Computed values

Formula	Symmetry	Functional	ΔH_f [eV/atom]
cubic Ba1 Ca1 In1 Zn1	F-43m, No. 216	r2SCAN	-0.34
orthorhombic Cl2 I1 O2 Tl1	Cmcm, No. 63	r2SCAN+rVV10	-0.55